Simulation summary

r2SCAN meta-GGA gives Si$_3$Ge (P-4m2) with a substitutional C concentration of 3.8×10²⁰/cm³ (3.12% of Ge lattice sites) (alloy with chemical order, periodic uncharged dopants, r2SCAN-optimized lattice of the undoped material, site-symmetry group -42m) (remark: not checked against measurements) a ⟨d$_{NN}$⟩ around C of 2.030 Å, a displacement Δr of C relative to the host lattice site of 0.00 Å and a mean nearest-neighbour distance at the substitution site in the pristine host of 2.396 Å.
r2SCAN meta-GGA gives C-substituted InP (F-43m, In-site dopant fraction 6.25%, dopant concentration 1.2×10²¹ cm⁻³) (periodic supercell, dopant charge state q = 0, undoped r2SCAN+rVV10 cell parameters, site point group 3m) (remark: not checked against measurements; another form is close in energy, and other methods may prefer it) a ⟨d$_{NN}$⟩ around C of 2.167 Å, a minimum nearest-neighbour distance of C of 1.870 Å, a maximum nearest-neighbor (NN) distance d$_{max}$ of C of 3.057 Å, a displacement Δr of C relative to the host lattice site of 0.69 Å, a total spin moment per impurity of 1 Bohr magnetons and a mean nearest-neighbour distance at the substitution site in the pristine host of 2.549 Å.